DFT results

Formula	System	Functional	Remark	Result
tetragonal (P42/nmc) ZrO2:La with La at a cation-site fraction of 6.25% and compensating V_O at an O-site fraction of 1.56%	epitaxially strained to the (001) plane of the polar phase at 0% biaxial strain, in its own lowest-energy orientation, single Zr30La2O63 SQS	r2SCAN+rVV10	-	cell volume divided by the number of cation sites 34.49 Å^3; average in-plane normal stress, (σ_1 + σ_2)/2, tension positive 0.8 GPa
polar orthorhombic (Pca21) ZrO2 with Al on 12.5% of the cation sites and F on 6.25% of the anion sites	fully relaxed Zr28Al4O60F4 supercell, one special quasi-random structure	r2SCAN+rVV10	the polar phase is strongly distorted; a more distorted form of the stress-free polar phase is lower	cell volume divided by the number of cation sites 33.76 Å^3; d_polar, anion average, referenced to fluorite sites 0.152 Å